DFT results

Task: estimate the HISS result for a regular Al-O bond near the interface of Al2O3 on cation-terminated In0.5Ga0.5As(001) (1.3 Å into the amorphous Al2O3 from interface 1, the upper cation-terminated (001) face of In0.5Ga0.5As against Al2O3, total charge 0, reaction: among the atoms of Al-O + H2, a step that breaks Ga-O, O-Al, O-Al and H-H and forms Ga-H, In-O and O-H) (remark: one path at one site in one model; the start differs between HSE06 and r2SCAN; not checked against measurements).
Answer: reaction energy (final less initial state) 1.24 eV

Task: estimate the HSE06 result for an O dangling bond (backed by one Si) near the interface of SiO2 on Si0.75Ge0.25(001) strained to Si (5.3 Å into the amorphous SiO2 from interface 1, total charge 0, reaction: O-H + H′2 → O-H′ + HH′) (remark: one path at one site in one model; the reactants have a lower arrangement; the products have a lower arrangement; this method missed its lab check).
Answer: reaction energy (final less initial state) -0.09 eV

Task: estimate the HSE06 result for oxygen vacancy (V_O) close to the interface between amorphous SiO₂ and amorphous InGaZnO₄ (0.1 Å into the amorphous SiO2 from interface 2, total charge +2, reaction: H in the O vacancy + H on a nearby anion → the vacancy + H2) (remark: one path at one site in one model; the end was held apart, and is no minimum; not checked against measurements).
Answer: reaction energy (final less initial state) 2.00 eV

Task: estimate the HSE06+D3(BJ) result for an S vacancy near the interface of amorphous HfO2 on monolayer MoS2 (1.5 Å into the monolayer MoS2 from interface 1, total charge 0, reaction: the S vacancy + H2 → 2 H on its cations) (remark: one path at one site in one model; not checked against measurements).
Answer: reaction energy (final less initial state) -0.68 eV

Q: What does LC-ωPBE give for a Si dangling bond (backed by three Si) near the interface of HfSiO4 on Si(001) (0.6 Å into the Si from interface 1, the upper (001) face of Si against HfSiO4, total charge 0, reaction: Si• + H2O → Si-OH + H) (remark: one path at one site in one model; the released atom ends up bonded, not free; an end point may not be fully relaxed; the path dips below its start; the path dips below its end; the reactants have a lower arrangement; the products have a lower arrangement; not checked against measurements)?
A: The reaction energy (final less initial state) is 0.25 eV.

Task: estimate the r2SCAN result for a Ge dangling bond with mixed back-bonding (two O, one Ge) near GeO₂-covered Ge(001), model 2 (1.1 Å into the amorphous GeO2 from interface 1, total charge 0, reaction: Ge• + HF → Ge-F + H) (remark: one path at one site in one model; an end point may not be fully relaxed; the path dips below its start; not checked against measurements).
Answer: reaction energy (final less initial state) 1.05 eV

Q: What does LC-ωPBE give for a silicon dangling bond back-bonded to three silicon atoms near the interface of HfO₂ with Si(001) (0.7 Å into the Si from interface 2, the lower (001) face of Si against HfO2, total charge 0, reaction: Si• + NH3 → Si-NH2 + H) (remark: one path at one site in one model; the released atom ends up bonded, not free; not checked against measurements)?
A: The reaction energy (final less initial state) is -0.06 eV.

Q: What does r2SCAN give for oxygen vacancy (V_O) close to the interface between amorphous HfO₂ and amorphous InGaZn₄O₇ (6.6 Å into the amorphous InGaZn4O7 from interface 2, total charge +1, reaction: H in the O vacancy → the vacancy + H on a nearby anion) (remark: one path at one site in one model; an end point may not be fully relaxed; the path dips below its start; the products have a lower arrangement; not checked against measurements)?
A: The reaction energy (final less initial state) is 0.36 eV.

Task: estimate the HSE06 result for nitrogen vacancy near the Al₂O₃/GaN(0001) interface (1.5 Å into the GaN from interface 1, the Ga face, (0001), of GaN against Al2O3, total charge +2, reaction: H in the N vacancy → the vacancy + H on a nearby anion) (remark: one path at one site in one model; not checked against measurements).
Answer: reaction energy (final less initial state) 0.05 eV

Task: estimate the HISS result for regular network Al-O bond near the interface of a-InGaZnO₄ with an a-Al₂O₃ overlayer (0.3 Å into the amorphous InGaZnO4 from interface 1, total charge 0, reaction: among the atoms of Al-O + HF, a step that breaks In-O, In-O, In-O, In-O, In-O, O-Al and O-H and forms In-F, In-O, In-O, In-O, In-O, O-Al and O-H) (remark: one path at one site in one model; may include a change elsewhere in the stack; not checked against measurements).
Answer: reaction energy (final less initial state) 0.17 eV

Task: estimate the r2SCAN+rVV10 result for a Si dangling bond (backed by two Ge and one O) near the interface of HfO2/SiO2 on Si0.75Ge0.25(001) strained to Si (0.4 Å into the Si0.75Ge0.25 from interface 4, the lower (001) face of Si0.75Ge0.25 against SiO2, total charge 0, reaction: among the atoms of Si-Cl + H2O, a step that breaks Si-Cl and forms Si-O, Hf-Cl and Cl-H) (remark: one path at one site in one model; the reactants have a lower arrangement; not checked against measurements).
Answer: reaction energy (final less initial state) -1.07 eV

Q: What does RPBE give for V_O defect in the interface region of Si₄O₅N₂ on Si(001) (0.3 Å into the amorphous Si4O5N2 from interface 1, total charge 0, reaction: Si-Si + NH3 → Si-NH2 + H-Si) (remark: one path at one site in one model; an end point may not be fully relaxed; not checked against measurements)?
A: The reaction energy (final less initial state) is -0.34 eV.

Q: What does RPBE give for an N dangling bond (backed by two Ga and one Al) near the interface of Si3N4 on the polar faces of Al0.25Ga0.75N (1.0 Å into the Al0.25Ga0.75N from interface 2, the N face, (000-1), of Al0.25Ga0.75N against Si3N4, total charge 0, reaction: N• + H2 → N-H + H) (remark: one path at one site in one model; the bonds that change differ from those named; the released atom ends up bonded, not free; an end point may not be fully relaxed; the path dips below its start; the path dips below its end; not checked against measurements)?
A: The reaction energy (final less initial state) is -0.05 eV.

Q: What does RPBE give for regular network In-O bond near the interface of a-In₃GaZn₂O₈ with an a-Al₂O₃ overlayer (1.7 Å into the amorphous In3GaZn2O8 from interface 1, total charge 0, reaction: among the atoms of In-O + HF, a step that breaks In-O, Zn-O, O-Al and O-H and forms Ga-F, In-O, In-O and O-H) (remark: one path at one site in one model; not checked against measurements)?
A: The reaction energy (final less initial state) is -0.67 eV.

Q: What does HISS give for a Si dangling bond (backed by three C) near the interface of SiO2 on 4H-SiC(11-20) (0.8 Å into the 4H-SiC from interface 2, total charge +1, reaction: Si-H + H in a bond of the channel → bare Si + H2) (remark: one path at one site in one model; an end point may not be fully relaxed; the path dips below its start; the same calculation in HSE06 missed its lab check)?
A: The reaction energy (final less initial state) is -0.29 eV.

Q: What does HISS give for a Si dangling bond (backed by three Si, a centre of the Pb family) near the interface of Si₂N₂O on (001)-oriented Si (0.8 Å into the Si from interface 1, total charge +1, reaction: among the atoms of Si-H + H in a bond of the channel, a step that breaks Si-H and forms Si-Si and H-H) (remark: one path at one site in one model; the H2 is bound to the site; the same calculation in HSE06 missed its lab check)?
A: The reaction energy (final less initial state) is 0.69 eV.